Simulation summary

Ac3Cu4Ge4 (Immm, no. 71), (011) facet | r2SCAN | surface energy 1.00 J/m²
Hg2NbVO6 (P1), (1-10) surface | r²SCAN+rVV10 | surface energy 0.59 J/m²
Ag5BiCs12CuSe4Te20V5 (F222, no. 22), (010) facet | r²SCAN+rVV10 | surface energy 0.27 J/m²
KAlAs4 (Pnma), (103) surface | r2SCAN | surface energy 0.64 J/m²
Cs2GeO4Pd (P42/m, no. 84), (101) facet | r2SCAN | surface energy 0.33 J/m²
BePtBr6 (Cm), (010) surface | r2SCAN | surface energy 0.02 J/m²
Ge8Se24Si3Zr (P1, no. 1), (10-1) facet | r²SCAN+rVV10 | surface energy 0.51 J/m²
Cu2O8Ti3 (C2/m, no. 12), (100) facet | r²SCAN+U+rVV10 | surface energy 0.71 J/m²
SO2F2 (Fmm2), (010) surface | r²SCAN+rVV10 | surface energy 0.12 J/m²
Ac2Au (Pnma), (001) surface | r2SCAN | surface energy 0.69 J/m²
AgAuSe (C2/m, no. 12), (10-1) facet | r2SCAN | surface energy 0.38 J/m²
CeOsSi (P4/nmm), (001) surface | r2SCAN | surface energy 0.55 J/m²
orthorhombic Cu2GeSe3 (Imm2), (101) surface | r2SCAN | surface energy 0.33 J/m²
O4TeZn (P2/c, no. 13), (010) facet | r2SCAN | surface energy 0.70 J/m²
ZrMoC2 (P63/mmc), (11-28) surface | r2SCAN | surface energy 2.76 J/m²
La2NS (R-3m, no. 166), (10-14) facet | r2SCAN | surface energy 0.67 J/m²
RuTeZr (Pnma, no. 62), (101) facet | r2SCAN | surface energy 1.06 J/m²
AlGeO6Ta (Pbcn, no. 60), (111) facet | r2SCAN | surface energy 1.35 J/m²
B4C (Cm), (10-1) surface | r2SCAN (remark: may be polar) | surface energy 3.49 J/m²
NiPd3Si4 (Pmc21, no. 26), (121) facet, spin polarization neglected | r2SCAN | surface energy 1.39 J/m²
AlCuPt2 (P4/mmm, no. 123), (101) facet | r2SCAN | surface energy 1.83 J/m²
MgZnBeTe3 (Cc), (010) surface | r²SCAN+rVV10 | surface energy 0.49 J/m²
chalcopyrite AgGaSe2 (I-42d), (211) surface | r2SCAN | surface energy 0.45 J/m²
Au3LaPt2 (Imm2, no. 44), (100) facet | LDA | surface energy 1.55 J/m²
K2HgSiO4 (I-4), (301) surface | r2SCAN | surface energy 0.53 J/m²
nickelous nitrate (P21/c, no. 14), (011) facet | r²SCAN+U+rVV10 | surface energy 0.38 J/m²
CaHf2N2 (R-3m), (0001) surface | r2SCAN | surface energy 1.54 J/m²
MoC (Immm), (107) surface | PBEsol | surface energy 2.86 J/m²
CoP3Si3 (Cm, no. 8), (010) facet, spin polarization neglected | r2SCAN | surface energy 1.74 J/m²
TiSi (I41/amd), (110) surface | r2SCAN | surface energy 1.59 J/m²
ordered InTe0.5Se0.5 (P-6m2, no. 187), (10-13) facet | r²SCAN+rVV10 | surface energy 0.52 J/m²
Al4Au2CoOsRu (Cmcm, no. 63), (010) facet, spin polarization neglected | r2SCAN | surface energy 1.08 J/m²